DFT (PBEsol) predicts that Sc2In2S (space group R-3m) has an energy of formation of -0.97 eV/atom.

r2SCAN meta-GGA gives MgCu2SiS4 (space group I-42m) an energy of formation of -0.87 eV/atom.

r2SCAN meta-GGA predicts that MgZn2O3 (space group P-4m2) has an energy of formation of -2.03 eV/atom.

HSE06 hybrid DFT gives CaNi2As2 (space group I4/mmm) (remark: doubtful: it includes the strain energy of another functional's geometry) an energy of formation of -0.73 eV/atom.

AM05 gives BaAgCuZn (space group R3m) an energy of formation of -0.07 eV/atom.

DFT-LDA predicts that Na3AgCl3Br (space group Pm-3m) (remark: doubtful: it includes the strain energy of another functional's geometry) has an energy of formation of -1.53 eV/atom.

PET-OMAD-S (machine-learned potential) gives InGaAl3N5 (space group R3m) an energy of formation of -0.95 eV/atom.

rVV10 gives Bi3SbP4S4 (space group P1) an energy of formation of -0.12 eV/atom.